DFT results

formula, symmetry, case, method, result
Cu₂(OH)₃Cl (tribasic copper chloride), P2₁/m, at a temperature of 300 K, r2SCAN+rVV10, Cv-weighted anharmonic phonon linewidth as % of frequency 2.2
Fe₂MgRbCl₈, C2/m, -, HSE, calculated Eg 0.4 eV
Co₄LaGe₂, P4₂/mnm, -, r²SCAN, Curie point Tc 370 K; T_MFA 674 K; paramagnetic Curie temperature θp 674 K; width of the magnon spectrum 358 meV
Au₂AgBa₆P, R3, -, r²SCAN, electronic density of states at the Fermi level N(EF) 0.56 per eV per atom; bare electronic specific heat coefficient γ 13.2 mJ/(mol K²)
Sr6IrZn2, P21/c, -, r²SCAN, abs(CQ) for Zn 6.68 MHz; highest Zn NQR frequency 1.83 MHz
Sb4O5Cl2, P21/c, holes, r2SCAN + SOC, maximum power factor divided by relaxation time at 300 K 8.4 ×10¹⁰ W/(m K² s); maximum power factor divided by relaxation time at 600 K 19 ×10¹⁰ W/(m K² s); maximum power factor divided by relaxation time at 900 K 30 ×10¹⁰ W/(m K² s)
Ga₄PtMg, Cmcm, -, r²SCAN, platinum electric field gradient (Vzz) 9.99 ×10²¹ V/m²; η of the EFG at Pt 0.90
Pt₃IrNi₂, Cmmm, iridium-193 Mössbauer spectra, r²SCAN, Mössbauer quadrupole splitting of iridium 0.34 mm/s; iridium electric field gradient (Vzz) 2.11 ×10²¹ V/m²; η of the EFG at Ir 0.55